Calculated properties

Compound & Space group & Method & Result & lab value \\
\hline
NaAgPb₂Cl₆ & R3 & r2SCAN+rVV10 & mass density 4.54 g cm⁻³; formation energy ΔEcp relative to the most competing phases 60 meV/atom; cohesive energy per atom 3.20 eV atom⁻¹ & - \\
Zn₂(TeO₃)Cl₂ & P2₁/c & r2SCAN+D4 & mass density 4.06 g cm⁻³; formation energy ΔEcp relative to the most competing phases 7 meV/atom & - \\
ZrBrCl & C2/m & DFT-r2SCAN & mass density 4.50 g cm⁻³; formation energy ΔEcp relative to the most competing phases 15 meV/atom; cohesive energy per atom 4.49 eV atom⁻¹ & - \\
NaBiS₂ & R-3m & DFT-r2SCAN & mass density 5.15 g cm⁻³; formation energy ΔEcp relative to the most competing phases -95 meV/atom; cohesive energy per atom 3.20 eV atom⁻¹ & - \\
BaZnTiO4 & Cc & DFT-r2SCAN & mass density 4.57 g cm⁻³; cohesive energy per atom 5.63 eV atom⁻¹ & - \\
YbAg₂Si₂ & I4/mmm & DFT-r2SCAN & mass density 8.00 g cm⁻³; formation energy ΔEcp relative to the most competing phases -4 meV/atom; cohesive energy per atom 3.78 eV atom⁻¹; DOS at EF 0.46 per eV per atom & - \\
ZnGa2Se4 & P21/m & r2SCAN+rVV10 & mass density 5.30 g cm⁻³; cohesive energy per atom 3.33 eV atom⁻¹ & ZnGa2Se4 (phase not stated): density 5.21 g/cm³ (structure assignment uncertain) \\
Ba₂SbTe₂F₃ & Aem2 & rev-vdW-DF2 & mass density 5.49 g cm⁻³; formation energy ΔEcp relative to the most competing phases 27 meV/atom & - \\
Cu₂GeS₃ & Cmc2₁ & DFT-r2SCAN & mass density 4.48 g cm⁻³; formation energy ΔEcp relative to the most competing phases 16 meV/atom; cohesive energy per atom 3.82 eV atom⁻¹ & Cu2GeS3 (high-temperature, F-43m): density 4.45 g/cm³ \\
CaNi₂Si₂ & I4/mmm & DFT-PBEsol & mass density 4.76 g cm⁻³; DOS at EF 0.56 per eV per atom & - \\
SrAu & Pm-3m & DFT-r2SCAN & mass density 8.59 g cm⁻³; formation energy ΔEcp relative to the most competing phases 57 meV/atom; DOS at EF 0.69 per eV per atom & - \\
Li₄CaSn₄Te₇ & P2₁/m & r2SCAN+rVV10 & mass density 5.23 g cm⁻³; formation energy ΔEcp relative to the most competing phases 19 meV/atom; cohesive energy per atom 3.31 eV atom⁻¹ & - \\
RbCuS & Pnma & r2SCAN+rVV10 & mass density 3.15 g cm⁻³; formation energy ΔEcp relative to the most competing phases 29 meV/atom; cohesive energy per atom 3.51 eV atom⁻¹ & - \\
BiTeI & Pnma & r2SCAN+rVV10 & mass density 6.92 g cm⁻³; formation energy ΔEcp relative to the most competing phases 34 meV/atom; cohesive energy per atom 2.54 eV atom⁻¹ & BiTeI (P3m1): density 6.91 g/cm³ \\
La2CBr & R-3m & DFT-r2SCAN & mass density 6.12 g cm⁻³; formation energy ΔEcp relative to the most competing phases -22 meV/atom; cohesive energy per atom 5.31 eV atom⁻¹; DOS at EF 0.44 per eV per atom & - \\
SnRe₂O₉ & C2/c & DFT-r2SCAN & mass density 5.54 g cm⁻³; formation energy ΔEcp relative to the most competing phases 33 meV/atom; cohesive energy per atom 5.32 eV atom⁻¹ & - \\